Simulation summary

trimagnesium dinitride (Pn-3m) by r2SCAN → formation enthalpy -0.49 eV atom⁻¹; vs expt.: Mg3N2 (Ia-3): formation enthalpy = -0.956 eV/atom (298 K)
Fe2Pt3Al (P4/mmm) by r2SCAN → formation enthalpy -0.58 eV atom⁻¹
Dy3BiO4Cl4 (P4mm) by r²SCAN+rVV10 → formation enthalpy -3.03 eV atom⁻¹
AgGe2As3 (Cc) by r2SCAN → formation enthalpy 0.02 eV atom⁻¹
Ti2WPd (P4/mmm) by r2SCAN → formation enthalpy -0.35 eV atom⁻¹
normal spinel magnesium thioindate by HSEsol → formation enthalpy -0.98 eV atom⁻¹
Bi14MoO24 (P1) by HSE06 → formation enthalpy -1.22 eV atom⁻¹
MoRh2O6 (P42/mnm) by r2SCAN → formation enthalpy -1.43 eV atom⁻¹
Li3MgGa2 (C2/m) by r2SCAN → formation enthalpy -0.25 eV atom⁻¹
BiIn2Sm (P4/mmm) by r2SCAN → formation enthalpy -0.52 eV atom⁻¹
In5Y3 (Cmcm) by r2SCAN → formation enthalpy -0.62 eV atom⁻¹
GaCu3Te4 (Pmn21) by r²SCAN+rVV10 → formation enthalpy -0.18 eV atom⁻¹